[r2SCAN] Cu12 Ga3 Ni1 in P63/mmc, no. 194: calculated density = 9.01 g/cm3, signed distance to the hull of all other phases (positive above) = 39 meV/atom, E_coh = 3.81 eV atom⁻¹, DOS at EF = 0.33 per eV per atom
[r2SCAN] TiPd8 in I4/mmm: calculated density = 11.19 g/cm3, signed distance to the hull of all other phases (positive above) = -18 meV/atom, E_coh = 4.52 eV atom⁻¹, DOS at EF = 0.90 per eV per atom
[r²SCAN+rVV10] ScRhTe in F-43m: calculated density = 7.48 g/cm3, signed distance to the hull of all other phases (positive above) = -80 meV/atom, E_coh = 5.38 eV atom⁻¹
[r²SCAN+rVV10] H6 Ru1 Sn2 in Fm-3m, no. 225: calculated density = 5.94 g/cm3, signed distance to the hull of all other phases (positive above) = 290 meV/atom, E_coh = 2.85 eV atom⁻¹
[r2SCAN] Ir1 O6 Sb1 Sr2 in P21/c, no. 14: calculated density = 7.64 g/cm3, signed distance to the hull of all other phases (positive above) = 78 meV/atom, E_coh = 5.06 eV atom⁻¹
[r2SCAN] Co21AuAl17Te2 in I4mm: calculated density = 7.01 g/cm3, signed distance to the hull of all other phases (positive above) = 58 meV/atom, E_coh = 4.50 eV atom⁻¹, DOS at EF = 0.31 per eV per atom
[r2SCAN] N2 Re3 Ti1 in P63/mmc, no. 194: calculated density = 15.53 g/cm3, signed distance to the hull of all other phases (positive above) = 58 meV/atom, E_coh = 6.81 eV atom⁻¹, DOS at EF = 0.27 per eV per atom
[r2SCAN] Be2 C2 Nb1 in P-3m1, no. 164: calculated density = 5.20 g/cm3, signed distance to the hull of all other phases (positive above) = 67 meV/atom, E_coh = 6.21 eV atom⁻¹, DOS at EF = 0.21 per eV per atom
[r2SCAN] N3 Ti4 in C2/m, no. 12: calculated density = 5.15 g/cm3, signed distance to the hull of all other phases (positive above) = 1 meV/atom, E_coh = 6.50 eV atom⁻¹, DOS at EF = 0.48 per eV per atom
[HSE06] Cd7 Cu16 Pd1 S24 Si8 Te8 in Cm, no. 8: calculated density = 4.78 g/cm3, signed distance to the hull of all other phases (positive above) = 63 meV/atom
[r²SCAN+rVV10] Ca1 Cl1 N1 Sr1 in Imma, no. 74: calculated density = 3.56 g/cm3, signed distance to the hull of all other phases (positive above) = 76 meV/atom, E_coh = 4.31 eV atom⁻¹
[r2SCAN] BiReO5 in P212121: calculated density = 6.29 g/cm3, signed distance to the hull of all other phases (positive above) = -14 meV/atom, E_coh = 5.04 eV atom⁻¹
[PBEsol] Cs1 Ga4 Ir4 in P4/mmm, no. 123: calculated density = 11.29 g/cm3, signed distance to the hull of all other phases (positive above) = 197 meV/atom, DOS at EF = 0.36 per eV per atom
[r2SCAN] As1 B7 P6 in C2, no. 5: calculated density = 3.34 g/cm3, signed distance to the hull of all other phases (positive above) = 8 meV/atom, E_coh = 5.18 eV atom⁻¹
[r2SCAN] Co5 Ir1 in R3m, no. 160: calculated density = 11.55 g/cm3, E_coh = 5.07 eV atom⁻¹, DOS at EF = 0.77 per eV per atom
[r2SCAN] Ga1 Mn2 Pt5 in Pbam, no. 55: calculated density = 16.14 g/cm3, signed distance to the hull of all other phases (positive above) = -27 meV/atom, E_coh = 5.37 eV atom⁻¹, DOS at EF = 0.36 per eV per atom